DFT results

## transition state of the gas-phase ligand exchange Rh(C2H4)2(acac) + AlCl3 → Rh(C2H4)2Cl + Al(acac)Cl2, singlet path, step 2 of 2; acac: acetylacetonate
ωB97X-D3(BJ) results
Al–O separation for the bond created by the reaction: 1.81 Å
MBO of the Al–O bond that forms in the reaction: 1.44